## KScRu2O6 [Amm2]
r²SCAN results
calculated energy band gap: 0.00 eV